rev-vdW-DF2 run on a bilayer of GaSe-type Ga2SSe (Se-Ga-Ga-S from the bottom) on H-MoTe2 in AbA AbbA stacking, sites lettered from the bottom, anions in capitals, strained to a common lattice (remark: not checked against measurements) finished: electrostatic potential jump from the vacuum below to the vacuum above = -250.6 mV